- alpha-quartz SiO2 (P3221), S–F complex (S(O)–F(O)), charge 0, spin 1/2, about C1 symmetry: DD-PBE0 on HSE06 geometries (remark: this charge is never the stable one) total net spin on fluorine atoms 0.00 electrons, total net spin on oxygen atoms 0.26 electrons, total net spin on sulfur atoms 0.13 electrons, total net spin on silicon atoms 0.61 electrons
- HfZrO4 (Pc), F on O's site next to Y on Zr's site, polar orthorhombic phase, Hf and Zr in alternate (001) planes, charge -1, spin 1/2, on the O site with 1 Hf and 2 Zr at a mean 2.11 Å, about C1 symmetry: DFT-HSE06 (remark: this charge is never the stable one) total net spin on fluorine atoms 0.02 electrons, total net spin on hafnium atoms 0.11 electrons, total net spin on oxygen atoms 0.28 electrons, total net spin on yttrium atoms 0.00 electrons, total net spin on zirconium atoms 0.59 electrons
- GaN, Mn–F complex (Mn(Ga)–F(N)), charge +2, spin 2, about Cs symmetry: r2SCAN on HSE06 geometries total net spin on fluorine atoms 0.06 electrons, total net spin on gallium atoms 0.10 electrons, total net spin on manganese atoms 3.78 electrons, total net spin on nitrogen atoms 0.06 electrons
- monoclinic HfO2 (P21/c), Lu–F complex (Lu(Hf)–F(O)), charge +1, spin 1/2, on the O site with 3 Hf at a mean 2.08 Å, about C1 symmetry: DFT-HSE06 total net spin on fluorine atoms 0.00 electrons, total net spin on hafnium atoms -0.04 electrons, total net spin on lutetium atoms 0.00 electrons, total net spin on oxygen atoms 1.03 electrons
- monoclinic ZrO2, Sc–F complex (Sc(Zr)–F(O)), charge +1, spin 1/2, on the O site with 3 Zr at a mean 2.09 Å, about C1 symmetry: PBEsol on HSE06 geometries total net spin on fluorine atoms 0.01 electrons, total net spin on oxygen atoms 1.05 electrons, total net spin on scandium atoms -0.01 electrons, total net spin on zirconium atoms -0.05 electrons
- cubic Y2O3 (Ia-3), F on O's site next to a vacancy of O, charge 0, spin 1/2, about C1 symmetry: r2SCAN on HSE06 geometries total net spin on fluorine atoms 0.05 electrons, total net spin on oxygen atoms 0.31 electrons, total net spin on yttrium atoms 0.63 electrons
- zircon (ZrSiO4), vacancy–F complex (Vac(Zr)–F(O)), charge 0, spin 1/2, about C1 symmetry: r2SCAN on HSE06 geometries (remark: this charge is never the stable one) total net spin on fluorine atoms 0.00 electrons, total net spin on oxygen atoms 1.02 electrons, total net spin on silicon atoms -0.01 electrons, total net spin on zirconium atoms -0.01 electrons
- HfSiO4 (I41/amd), F on O's site next to Ti on Hf's site, charge 0, spin 1/2, about Cs symmetry: DFT-HSE06 total net spin on fluorine atoms 0.02 electrons, total net spin on hafnium atoms 0.01 electrons, total net spin on oxygen atoms 0.05 electrons, total net spin on silicon atoms 0.00 electrons, total net spin on titanium atoms 0.92 electrons
- diamond cubic Si (Fd-3m), S on Si's site next to interstitial F, charge 0, spin 1/2, about Cs symmetry: r2SCAN on HSE06 geometries (remark: probably depends on the cell's size; sensitive to the k-mesh) total net spin on fluorine atoms 0.02 electrons, total net spin on sulfur atoms 0.03 electrons, total net spin on silicon atoms 0.95 electrons